We ran r²SCAN on the Zn impurity in a Σ3 [1-10](112) symmetric tilt boundary of FCC Cu (replacing Cu, 6.39 solute atoms per nm²) and found that its minimum Zn-Cu internuclear distance is 2.52 Å, its nearest-neighbour Zn–Zn spacing (minimum) is 2.53 Å, its net atomic charge of the Zn solute from Bader analysis is 0.21 e and its GB expansion along the plane normal, referenced to the clean GB is 0.13 Å.